{"compound": "gupeiite (triiron silicide)", "system": "substitutional Zr on the Fe site (ZrFe) (next to 4 Fe and 4 Si), 1 out of 24", "method": "PBEsol+DMFT", "largest lasting moment of a d shell in the paramagnet [μB]": 2.354, "largest instantaneous moment of a d shell [μB]": 2.615}
{"compound": "SnTe3(110)", "space_group": "P4/nmm, no. 129", "system": "thickness t = 9.3 Å", "method": "r2SCAN", "calculated band gap [eV]": 0.00}
{"compound": "Ag2PbMnCl6", "space_group": "R-3, no. 148", "method": "r²SCAN+rVV10", "remark": "doubtful: it includes the strain energy of another functional's geometry", "formation energy [eV per atom]": -1.16}
{"compound": "HfSnS2Se2", "space_group": "P-3m1, no. 164", "system": "substitutional Bi on the Sn site (BiSn), 1 out of 4", "method": "r²SCAN+D3(BJ)", "lattice constant a [Å]": 3.728, "lattice constant c [Å]": 12.16, "mean distance from the doped site to its 6 nearest neighbours [Å]": 2.715, "change in volume per atom [%]": 1.878}
{"compound": "NbFeGe", "space_group": "Pnma, no. 62", "method": "PBEsol", "volume [Å³ per atom]": 13.9}
{"compound": "Mo3B2", "space_group": "P4/mbm, no. 127", "method": "r2SCAN", "lattice constant a [Å]": 6.012, "lattice constant c [Å]": 3.156, "measured": "a = 6, c = 3.15 Å (U3Si2 type)"}
{"compound": "Zr3NbCo8", "space_group": "Cm", "system": "neutral Zr vacancy (next to 12 Co and 4 Zr), 36-atom cell", "method": "PBEsol", "remark": "doubtful: the average over energy may be far from the value at the Fermi level itself, and can even change the other way", "density of states within about 0.4 eV of the Fermi level [states/eV per atom]": 1.334}
{"compound": "Cs3NbO8", "space_group": "I-42m, no. 121", "system": "neutral Cs vacancy (VCs) (8-fold site), 24-atom supercell, elemental reference states", "method": "SevenNet-l3i5 (machine-learned potential)", "formation energy [eV]": 2.90}
{"compound": "Ga3Al2P3Sb2", "space_group": "Imm2", "method": "SevenNet-0 (machine-learned potential)", "lowest optical phonon at the zone centre (negative if imaginary) [cm⁻¹]": 44.80}
{"compound": "Cs2ThBr5I", "space_group": "I4mm, no. 107", "system": "neutral I antisite on the Br site (IBr) (5-fold site), 36-site supercell", "method": "HSE06", "calculated widest gap near the Fermi level [eV]": 4.814, "calculated gap between filled and empty levels [eV]": 4.814}
{"compound": "InAl3GaBP6", "space_group": "Cm, no. 8", "method": "r2SCAN", "calculated band gap [eV]": 1.03}
{"compound": "Ti2Cr2GaS8", "space_group": "Imm2, no. 44", "system": "substitutional P on the S site (PS) (next to 2 Cr, 1 Ga and 1 Ti), 1 out of 16", "method": "r2SCAN", "lattice constant a [Å]": 7.019, "lattice constant b [Å]": 7.085, "lattice constant c [Å]": 9.882, "mean distance from the doped site to its 4 nearest neighbours [Å]": 2.420, "change in volume per atom [%]": 0.137}
{"compound": "MgCdIr2Rh2Al2", "space_group": "P-4m2, no. 115", "method": "RPA@r²SCAN", "energy of mixing from MgIrRhAl and CdIrRhAl in the F-43m structure [meV/atom]": -6.822}
{"compound": "Z-phase TaCrN", "space_group": "P4/nmm", "system": "(100) surface, 7.5 Å film", "method": "PBEsol", "mean distance to the nearest neighbour [Å]": 2.029, "distance between the film's outermost nuclei [Å]": 6.141, "shortest distance between two atoms [Å]": 1.953}
{"compound": "Mn6FeGaN2", "space_group": "Fm-3m, no. 225", "method": "r2SCAN", "density of states within about 0.4 eV of the Fermi level [states/eV per atom]": 0.521, "spin polarisation near the Fermi level [%]": -36.99, "largest spin moment on one atom [μB]": 3.142}
{"compound": "GaTaO4 (gallium orthotantalate)", "space_group": "Pna21, no. 33", "system": "(010) slab, thickness t = 9.3 Å", "method": "r2SCAN", "calculated smallest direct gap [eV]": 3.851}